Computed values

compound & symmetry & system & method & remark & result & experiment \\
\hline
YMgAl & P$\bar{6}$2m & crystal structure from r2SCAN & LAK & - & ballistic conductance per unit area across the (0001) plane 0.145 ×10¹⁵ S/m²; ballistic conductance per unit area across the (10$\bar{1}$0) plane 0.0748 ×10¹⁵ S/m²; ballistic conductance per unit area across the (11$\bar{2}$0) plane 0.0718 ×10¹⁵ S/m²; ballistic conductance per unit area across the (10$\bar{1}$1) plane 0.129 ×10¹⁵ S/m² & - \\
a-InGaZnO$_{4}$ at a low density of 4.75 g/cm³ & - & O atom (bonded to 1 Ga and 2 Zn; 2.93 Å from the defect) at interstitial H (charge -1; as a hydroxyl; nearest metals Zn at 2.5 Å, Zn at 2.5 Å, Zn at 3.2 Å, Ga at 3.6 Å and In at 3.6 Å) & DFT-r2SCAN & such values missed their lab check; a learned potential made the glass; metals trap two of the electrons, and in HSE06 such forms are almost never as stable as charge +1 & ¹⁷O quadrupolar coupling constant C_Q 5.58 MHz; EFG tensor asymmetry 0.55 & - \\
gas-phase dissociative ionization e⁻ + MnCp2 → MnCp⁺ + Cp + 2 e⁻ & - & - & B2GP-PLYP-D3(BJ)//ωB97X-D3(BJ) & not checked against measurements; a ground state's spin is unsure & minimum energy thermochemically required for the reaction at 0 K 9.52 eV & - \\
isolated Mn adatom on clean β-Si$_{3}$N$_{4}$(0001) & - & - & transition-state theory on PBEsol with r2SCAN+rVV10's prefactor & the same calculation in r2SCAN+rVV10 missed its lab check on barriers; the surface is metastable, as it has a lower form & Γ$_{hop}$ per path in the easiest direction at 25 °C 1e-15 s⁻¹; Γ$_{hop}$ per path in the easiest direction at 100 °C 3.5e-10 s⁻¹; Γ$_{hop}$ per path in the easiest direction at 250 °C 0.00068 s⁻¹; Γ$_{hop}$ per path in the easiest direction at 400 °C 2.1 s⁻¹ & - \\
gas-phase reaction Zr(MeCp)2Me(OMe) + NH3 → Zr(MeCp)2(NH2)(OMe) + CH4 & - & - & ωB97M(2)//PBE0-D3(BJ) & not checked against measurements; the barrier from the reactants' complex may be much higher & ΔH‡ (298 K), one step, relative to separated reactants 91.4 kJ/mol & - \\
gaseous W(NtBu)2(NEt2)2 & - & - & PBE0-D3(BJ) & - & minimum W-N distance from the central atom to a ligand 1.759 angstrom; d$_{max}$(W-N), center to ligand 1.958 angstrom; IAO partial charge of the central W atom 1.48 e; Q$_{Bader}$ of the central W 2.55 e & - \\
bare monoclinic HfO2(001) & - & surface O atom (bonded to 2 Hf, and to C of the adsorbate; level with the adsorbate-free surface's top heavy atom) beside intact adsorbed acetic acid, coverage 0.95 per nm² & r2SCAN+rVV10 & the surface is metastable, as it has a lower form; at best metastable, as a reacted form is lower; a bond of the surface opens & minimum O–Hf bond length 2.12 angstrom; max. O-Hf bond distance 2.21 angstrom; O–C(ads) bond length 1.41 angstrom & - \\
atomic F adsorbed on hydroxylated α-Al2O3(0001), with 15.3 bridging OH per nm² & - & coverage 0.73 per nm², reacted: HF (with H from the surface, unbound) & RPBE-D3//r2SCAN+rVV10 & not checked against measurements; other products may be lower & reactive adsorption energy relative to the gas-phase molecule (negative = exothermic) -1.87 eV & - \\
SiClF$_{3}$ on the Ni/Si-terminated NiSi(010) surface (b < a < c setting) & - & - & detailed balance with unit sticking on optB88-vdW//rev-vdW-DF2 & the same calculation in rev-vdW-DF2 missed its lab check on binding energies & log10 k$_{des}$ (s⁻¹) at 200 °C 12.6; log10 k$_{des}$ (s⁻¹) at 300 °C 13.0; log10 k$_{des}$ (s⁻¹) at 400 °C 13.3 & - \\
amorphous SiO$_{2}$ surface at a coverage of 4.1 OH per nm² & - & Hf atom (in C16H41HfN4; bonded to 4 N, and to O of the surface) of reacted Hf(NEt2)4 (turned into C16H41HfN4 (with H from the slab, on O)), at a coverage of 0.34/nm² & HSE06 ΔSCF on r2SCAN+rVV10 geometries & its lab check passed, but had no case like this; one small patch, and a learned potential made the glass; the surface is metastable, as it has a lower form; its calibration, in a metal, may not carry over; other products may be lower; less sure for a transition metal in a compound & E$_{B}$(Hf 4f7/2) (adsorbate-free surface E$_{vac}$ = 0, calibrated to one experimental line) 20.63 eV & - \\
ordered Hf$_{0.5}$Zr$_{0.5}$O$_{2}$ & Pc & vacant O site (VO), polar orthorhombic phase, Hf and Zr in alternate (001) planes, charge +2, on the O site with 2 Hf at 2.04 to 2.14 Å and 1 Zr at 2.17 Å, atom: Hf with 6 O at 2.04 to 2.17 Å, 2.3 Å from the defect & DFT-r2SCAN & - & net Bader charge on Hf in the ground state 2.60 e; Δq$_{Bader}$(Hf) relative to the pristine bulk -0.06 e & - \\
Be + Rb system (two neutral atoms in free space) & - & pair energy minus the sum of the isolated-atom energies, lowest state found & scalar-relativistic Hartree-Fock & not checked against measurements & potential energy of interaction with the atoms 0.35 Å apart 939.1 eV; potential energy of interaction with the atoms 0.4 Å apart 679.7 eV; potential energy of interaction with the atoms 0.45 Å apart 498.5 eV; potential energy of interaction with the atoms 0.5 Å apart 372.8 eV; potential energy of interaction with the atoms 0.6 Å apart 222.4 eV; potential energy of interaction with the atoms 0.7 Å apart 143.2 eV & - \\
near-interface Ge dangling-bond defect backed by one Ge and two Si at SiO$_{2}$ on relaxed Si$_{0.5}$Ge$_{0.5}$(001) & - & 1.4 Å into the Si0.5Ge0.5 from interface 1, total charge 0, reaction: Ge• + H2 → Ge-H + H & HISS & one path at one site in one model; the released atom ends up bonded, not free; an end point may not be fully relaxed; the same calculation in HSE06 missed its lab check & initial-state energy relative to the isolated neutral dangling bond and gas-phase H$_{2}$ 0.20 eV; E$_{TS}$ relative to neutral DB + H$_{2}$(g) 1.55 eV; relative energy of the final state (zero: separated neutral dangling bond and H$_{2}$ gas molecule) 0.59 eV; reaction energy at infinite separation of reactants and products 1.38 eV & - \\
wz-GaN:Ca,Ti with 16.7% Ca and 16.7% Ti as percentages of all cation sites & - & (0001) growth plane, +2% biaxial strain, disorder represented by a single quasi-random Ga$_{32}$Ca$_{8}$Ti$_{8}$N$_{48}$ supercell & DFT-PBEsol & not checked against measurements & unit-cell dimension a 3.366 angstrom; c-axis length 5.149 angstrom & - \\
TiNiAs & Pnma & crystal structure from r2SCAN, cell edges b, a, c in order of increasing length & DFT-PBEsol & - & resistivity–mean free path product for transport along a, constant-λ approximation 15.2 ×10⁻¹⁶ Ω m²; product of bulk resistivity and electron mean free path for current along b, with constant mean free path 29.0 ×10⁻¹⁶ Ω m²; ρ₀λ product along c (constant mean free path approximation) 23.2 ×10⁻¹⁶ Ω m²; ρ$_{0λ}$ from the directionally averaged conductivity in the constant-mean-free-path approximation 20.9 ×10⁻¹⁶ Ω m² & - \\
the aqueous cleavage of the Si-Si bond of Si(SiH3)(OH)2-SiH3 (a cluster model of silicon) by H3PO4 & - & 3 further explicit waters, etchant at 1 mol/L, direct path with no adduct & LC-ωPBE-D3(BJ)/SMD//B3LYP-D4 & this method missed its lab check & G(reactant complex) − G(separated reactants) at 25 °C 16.7 kJ/mol; ΔG$_{TS}$ vs. isolated reactants (Si–O formation + Si–Si scission + 3 H transfers, T = 25 °C) 106.9 kJ/mol; Gibbs free energy of the product complex relative to the separated reactants at 25 °C -87.3 kJ/mol & - \\
C & Fd$\bar{3}$m & C-site Sb at the (111) ISF, net charge +1 e & r2SCAN (VASP) & not checked against measurements & ΔE$_{seg}$ (site adjacent to the fault plane, nearest position, negative = segregation favored) -0.799 eV & - \\
polar orthorhombic (Pca21) HfO2 with La on 12.5% of the cation sites and Ta on 12.5% of the cation sites & - & stress-free, one quasi-random Hf24La4Ta4O64 cell, uniform polarization reversal with the polar and spacer layers swapping roles & DFT (LDA) & not checked against measurements; the polar phase is strongly distorted & ΔE between final and initial polarization states, E$_{final}$ − E$_{initial}$, with dopants kept on their original sites -11.1 meV per formula unit; P$_{sp}$ (half the switching charge along c) 53.0 μC cm⁻² & - \\
amorphous In-Ga-Zn-O (In:Ga:Zn = 2:2:1) & - & O atom (bonded to 2 In and 1 Ga; 3.26 Å from the defect) at interstitial H (charge +1; as a hydroxyl; nearest metals In at 2.3 Å, Ga at 2.6 Å, In at 2.6 Å, In at 2.7 Å and Ga at 2.9 Å) & DFT-r2SCAN & such values missed their lab check; a learned potential made the glass & ¹⁷O quadrupolar coupling constant C_Q 5.64 MHz; EFG tensor asymmetry 0.23 & - \\
bare rutile SnO2(110) & - & ordered monolayer of the thiol C18H38S (R-SH → RS* + H*, R = octadecyl, H* on a surface anion), 2.33 molecules per nm², 1 per cell & optB88-vdW on rev-vdW-DF2 geometries & this kind of calculation missed its lab check; sensitive to the slab's thickness; such changes were mostly too negative & surface-dipole contribution to the work function change on coating (vacuum-level step, no band bending) -1.09 eV & - \\
monoclinic ZrO$_{2}$ & - & diffusion of the $\mathrm{Ti_{Zr}}$-$\mathrm{Vac_{Zr}}$ complex, path: the lowest for long-range travel along one line, charge -4 & DFT-HSE06 & a rival form or path lies close; not checked against measurements & lowest principal component of the activation elastic dipole tensor, transition state minus the orientation average of the ground state (positive if the crystal expands) -4.4 eV; middle eigenvalue of ΔP = P$_{saddle}$ − ⟨P$_{ground}$ state⟩, with ⟨ ⟩ the average over orientations (positive for lattice expansion) 5.4 eV; highest principal value of the activation elastic dipole tensor (saddle point minus orientation-averaged ground state, positive for expansion) 11.2 eV & - \\
tetragonal (P42/nmc) ZrO2 with Sc on 6.25% of the cation sites and Ta on 6.25% of the cation sites & - & stress-free, one quasi-random Zr28Sc2Ta2O64 cell & DFT (LDA) & the same calculation in r2SCAN+rVV10 missed its lab check & direction-averaged clamped-strain static permittivity 49.0; minimum principal value of the static relative permittivity tensor at fixed strain 20.8; intermediate principal static dielectric constant at constant strain 55.2; ε$_{max}$^S (static, largest principal value) 71.0 & - \\
rutile TiO$_{2}$ & - & Mg in an interstitial position ($\mathrm{Mg_{i}}$) & DD-RSH-CAM & - & nearest-neighbour Mg–O distance, charge state +2 1.86 angstrom; nearest-neighbour Mg–O distance, charge state +1 1.86 angstrom & - \\
4H-SiC(0001), with one OH on each top Si atom & - & ordered monolayer of the silanetriol C18H40O3Si (O-H* + R-Si(OH)3 → O-Si(OH)2R* + H2O, R = octadecyl), packing density 4.07 molecules/nm², 1 per supercell & BEEF-vdW on rev-vdW-DF2 geometries & this kind of calculation missed its lab check; on the hexagonally stacked one of this polytype's two terraces; such changes were mostly too negative; the silanes aren't cross-linked & surface-dipole contribution to the work function change on coating (vacuum-level step, no band bending) 0.78 eV & - \\
reaction cyclo[C(CCH2)CCHCHCH]* → cyclo[CCCHCHCH]* + CH2C* on Ru/Si-terminated CsCl-type RuSi(110) & - & - & RPBE//rev-vdW-DF2 & not checked against measurements & Δ$_{r}$E for separately adsorbed species 0.78 eV & - \\
CH$_{3}$Br(a) → CH$_{3}$(a) + Br(a) step on the C49-TiSi$_{2}$(021) slab terminated by Si (bulk cell with a < c < b) & - & - & harmonic transition-state theory on rev-vdW-DF2 & this method missed its lab check on barriers & log10 k$_{fwd}$ (s⁻¹) at 200 °C 7.7; log10 k$_{fwd}$ (s⁻¹) at 300 °C 8.7; log10 k$_{fwd}$ (s⁻¹) at 400 °C 9.3; log10(k$_{rev}$/s⁻¹) at 300 °C, per site at unit coverages -10.0; base-10 logarithm of the reactive sticking coefficient at 300 °C -3.5 & - \\
Ge(100)-(2×1), with one Cl on each dimer atom & - & etch step (*Ge)2(*GeCl)GeCl + H2O(g) → (*Ge)2(*GeCl)Ge(OH) + HCl(g) (H2O replacing Cl), 1.28 nm² cell & transition-state theory on rev-vdW-DF2//r2SCAN+rVV10 & r2SCAN+rVV10 missed its lab check on barriers; the products lie above the transition state & log10(r/s⁻¹) for barrier crossing per vacant site from the gas at 1 Torr and 25 °C -3.3; log10(r/s⁻¹) for barrier crossing per vacant site from the gas at 1 Torr and 250 °C -1.1; log10(r/s⁻¹) for barrier crossing per vacant site from the gas at 1 Torr and 600 °C 0.1; log base 10 of the per-second reaction rate constant of the adsorbed species at 25 °C -1.1; log base 10 of the per-second reaction rate constant of the adsorbed species at 250 °C 4.5; log base 10 of the per-second reaction rate constant of the adsorbed species at 600 °C 7.4 & - \\
Hf$_{0.5}$Zr$_{0.5}$O$_{2}$ with the monoclinic P21/c structure, Tb acceptors on 12.5% of the cation sublattice, O-site vacancies (3.12%) providing charge compensation & - & unstressed, disorder represented by a single Hf$_{14}$Zr$_{14}$Tb$_{4}$O$_{62}$ quasirandom cell & DFT (LDA) & - & direction-averaged clamped-strain static permittivity 18.2; minimum principal value of the static relative permittivity tensor at fixed strain 15.6; intermediate principal static dielectric constant at constant strain 18.6; ε$_{max}$^S (static, largest principal value) 20.3 & - \\
H-terminated Si(110) (one H per surface Si atom) & - & band of the bend of SiH bonded to three Si (6 modes per cell) at the reacting site before the step Si-H* + SiMe3(NMe2) → Si-SiMe3* + HNMe2, simulation cell of 1.3 nm² & DFT-PBEsol & not checked against measurements; rough, from few k-points & in-plane IR intensity per cell (x + y) 1600 km/mol & - \\
ordered In$_{0.75}$Al$_{0.25}$As & P$\bar{4}$3m & Ge-on-As substitution (GeAs), chemically ordered alloy & DD-RSH-CAM & not converged with the cell's size; this method missed its lab check on levels & ZPL energy for electron capture by the 0 charge state 0.95 eV; lattice relaxation energy for electron capture by the 0 charge state 0.22 eV; average vibrational quantum for electron capture by a centre of charge 0 22 meV; lower bound on the electron–phonon coupling strength (Huang–Rhys S) for electron capture at defect charge 0 9.9; classical electron capture barrier ΔE$_{b}$ (initial charge 0) 0.62 eV; emission maximum assuming radiative electron capture by a center of charge 0 0.73 eV & - \\
Pd$_{2}$Si (10$\bar{1}$0) surface & P$\bar{6}$2m & outer planes as cut: Pd/Pd/Si/Pd at depths of 0.0/1.2/1.5/1.9 Å & rev-vdW-DF2 & not checked against measurements & E$_{vac}$ − E$_{F}$ 4.81 eV & Pd2Si (P-62m): work function 5.1 eV (approximate mid-value of reported values) \\
SiCl2(CH3)2 adsorbed on Ir(111) & - & - & rev-vdW-DF2 & - & nearest-neighbour Cl_ads–Ir_surf distance 2.62 angstrom; d_C–Si of the adsorbed species 1.85 angstrom; longest silicon-chlorine bond length in the adsorbate 2.14 angstrom & - \\